Computed values

| crystal | space group | case | theory | remark | result |
|---|---|---|---|---|---|
| amorphous In2O3 | - | In atom (neighbours O at 2.15, 2.18, 2.24 and 2.25 Å; H at 1.74 Å; nearest metal In at 3.18 Å; 1.74 Å from the defect) at two interstitial H from a split H2 (charge 0; as one H on metal and a hydroxyl; the metals nearest to either H are In at 1.7 Å, In at 2.7 Å, In at 2.8 Å, In at 2.9 Å and In at 3.2 Å) | HSE06 ΔSCF on r²SCAN geometries | not checked against measurements; a learned potential made the glass; includes a lasting rearrangement of the glass | In 3d BE shift vs. mean In BE of the defect-free film 0.14 eV |
| MoP | P-6m2 | dissolved Ag, rich limits set by the pure elements or spontaneous vacancies, ignoring other compounds | optB86b-vdW on r²SCAN geometries | not checked against measurements | equilibrium interstitial diffusion activation energy Q in the Mo-rich limit, measured from its lowest-energy site 5.66 eV; equilibrium interstitial diffusion activation energy Q in the P-rich limit, measured from its lowest-energy site 6.35 eV |
| gas-phase dissociative electron attachment e⁻ + CoCp(PF3) → Co(PF3) + Cp⁻ | - | - | ωB97M-V//ωB97X-D3(BJ) | not checked against measurements; spin-contaminated | thermodynamic threshold energy at 0 K 2.22 eV |
| isolated Nb adatom on Cu(100) | - | - | transition-state theory on RPBE with r²SCAN+rVV10's prefactor | the same calculation in r2SCAN+rVV10 missed its lab check on barriers; the prefactor is assumed, and may be tenfold off | rate constant kex(25 °C) per path for exchange with a surface atom 1600 s⁻¹; rate constant kex(100 °C) per path for exchange with a surface atom 110000 s⁻¹; rate constant kex(250 °C) per path for exchange with a surface atom 1.5e+07 s⁻¹; rate constant kex(400 °C) per path for exchange with a surface atom 2.3e+08 s⁻¹ |
| zincite (ZnO) | - | P replacing O, μ_tot(q = +3) = 0 μB, μ_tot(q = +2) = 1 μB, q = +3 in a metastable atomic configuration | DD-r²SCAN + one-dimensional multiphonon theory with HSE06 coupling | the same atoms are lower as another defect; a lower electronic state was found; it has rearranged away from the named sites; one charge is never the lowest (negative U); one vibration describes it poorly; from an extrapolated curve; other routes probably dominate; such values missed their lab check badly, and real capture can be far faster | direct nonradiative multiphonon electron capture cross section at T = 300 K, initial charge state +3 7.4e-20 cm² |
| hexagonal GaN | - | Li–Li defect pair (Li(Ga)–Li(i)), charge 0, spin 1/2, about Cs symmetry, nucleus: Ga with 4 N at 1.93 to 1.96 Å, 1.94 Å from the atom with the most spin | PBEsol on HSE06 geometries | the isotropic part lacks core polarization | gallium-69 contact hyperfine constant -58.7 MHz; dipolar hyperfine coupling T(⁶⁹Ga) (A∥ = A_iso + 2T) -1.43 MHz |
| α-cristobalite SiO2(101) with 4.9 Q³ silanols/nm² | - | C atom (in C5H5FeO3; bonded to H, O and 2 C; one of 2 alike) of the adsorbed product of the step O-Fe(C5H5)* + O3 → O-Fe(C5H5O3)* (earlier: FeCp2 binds at O-H and loses Cp as CpH), surface coverage 0.61 nm⁻² | r²SCAN ΔSCF on r²SCAN+rVV10 geometries | not checked against measurements; the product may have lower forms; less sure, as electrons probably drifted into a level that the hole pulls down | core-level C 1s binding-energy shift (relative to C bonded to H, 2 C and Fe in gaseous FeCp2) 1.95 eV; final-state (screening) part of the C 1s shift (relative to C bonded to H, 2 C and Fe in gaseous FeCp2) -0.21 eV |
| formation of CH3Si(CH3)2SiCl2CH3 from Si(CH3)4 and SiCl2 via gas-phase insertion | - | - | transition-state theory with Eckart tunneling on ωB97M-V//ωB97X-D3(BJ) | this method missed its lab check on rates; may be far slower at low pressure | log10 rate constant (cm3 molecule-1 s-1, 100 °C, high-P limit) -30.9; log10 rate constant (cm3 molecule-1 s-1, 200 °C, high-P limit) -27.6; log10 rate constant (cm3 molecule-1 s-1, 300 °C, high-P limit) -25.3; log10 rate constant (cm3 molecule-1 s-1, 400 °C, high-P limit) -23.7 |
| wurtzite AlN | P6_3mc | Li–Ti defect pair (Li(Al)–Ti(Al)), charge -2, spin 1/2, about Cs symmetry, nucleus: N with 3 Al at 1.86 to 1.87 Å and 1 Ti at 2.16 Å, 2.16 Å from the atom with the most spin | HSE06 | - | Np↑ − Np↓ in the atom's PAW sphere 0.001 electrons |
| CHNH adsorbed on Al/Cu-terminated θ-CuAl2(101) | - | - | RPBE//rev-vdW-DF2 | the same calculation in rev-vdW-DF2 missed its lab check | E_f [CH4(g)/NH3(g)/H2(g) reference] 2.07 eV |
| a-Ga-Zn-O (cation ratio Ga:Zn = 1:1) | - | O atom (bonded to 2 Ga and 1 Zn; 3.05 Å from the defect) at an O vacancy (charge 0; the missing O was bonded to 1 Ga and 3 Zn; nearest metals Zn at 1.6 Å, Zn at 1.6 Å, Zn at 1.9 Å, Ga at 2.2 Å and Ga at 3.2 Å) | HSE06 on r²SCAN geometries | such values missed their lab check; a learned potential made the glass | ¹⁷O quadrupolar coupling constant C_Q 5.18 MHz |
| interstitial H near the interface of HfO2 on Ge(001) | - | 1.4 Å into the amorphous HfO2 from interface 2, the lower (001) face of Ge against HfO2, bonded to 1 O at charge +1, bonded to 2 Hf at charge -1 | TASK | one site in one model; shallow levels aren't counted | stable charge q for EV ≤ EF ≤ EC of Ge 1 e |
| the reaction 1/2 Co2(CO)8(g) + 4 N2O(g) → Co(s) + 4 CO2(g) + 4 N2(g) | - | - | rev-vdW-DF2 | this method missed its lab check, putting depositions too far uphill | electronic energy change of the reaction, ΔE -10.66 eV; reaction free energy ΔG(T = 200 °C, pi = 1 bar for each gas) -12.98 eV; reaction free energy ΔG(T = 300 °C, pi = 1 bar for each gas) -13.43 eV; reaction free energy ΔG(T = 400 °C, pi = 1 bar for each gas) -13.89 eV |
| the reaction Ru(C2H5)Cp(CO)2* → RuCp(CO)2* + C2H5* on Ru(10-15) precovered with 4.1 C2H5 per nm² | - | 1.69 nm² cell | harmonic transition-state theory on rev-vdW-DF2 | this method missed its lab check on clean surfaces' barriers; any barrier to entering the layer is left out; may be too fast, as any rise to the separated fragments isn't counted | log10 of the reactive sticking coefficient at 300 °C, neglecting site blocking by the layer 0.0 |
| InP | F-43m | ordered alloy formed by replacing 1 out of every 8 P atoms with N, cell formula In8P7N, SG F-43m, charge 0, shear plane (111), shear direction [11-2], other σij = 0 | r²SCAN | - | shear stress (true) at 21% applied shear strain 3.61 GPa; shear stress (true) at 24.5% applied shear strain 3.89 GPa; shear stress (true) at 28% applied shear strain 4.12 GPa; shear stress (true) at 31.5% applied shear strain 4.27 GPa; shear stress (true) at 33.2% applied shear strain 4.23 GPa; shear stress (true) at 35% applied shear strain 4.05 GPa |
| hydroxylated α-Al2O3(0001), with 15.3 bridging OH per nm² | - | reaction O-Si(SiCl3)Cl2* + H2O → O-Si(SiCl3)Cl(OH)* + HCl (co-reactant's ligand exchange; following O-H* + Si2Cl6 → O-Si(SiCl3)Cl2* + HCl; the grafted Si is bonded to one O and two OH of the surface; SiCl3 = trichlorosilyl), 1.37 nm² cell | r²SCAN+rVV10 | this method missed its lab check on barriers; the saddle may be that of another motion | activation energy from the adsorbed state 0.47 eV; transition-state energy relative to the separated reactants -0.32 eV; barrier for the reverse step from an intermediate 0.56 eV; overall barrier height including desorption, max(Ej − Ei) over all states i and later states j 0.79 eV |